Simulation summary

crystal	symmetry	functional	result
ScCsS2	R-3m, #166	r2SCAN+rVV10	volume 25.5 Å³/atom
Sn2GaRbF8	P-1, #2	r2SCAN+rVV10	mean electron effective mass 0.62 m_e
Cu2Ta3S6	Cmc21	DFT (r2SCAN)	nearest neighbours (Cu–S) 2.19 Å; nearest neighbours (Ta–S) 2.45 Å
Ca8Al2Ge	Immm	DFT (r2SCAN)	quadrupole coupling size (Ge) 37.8 MHz; highest NQR line (Ge) 6.03 MHz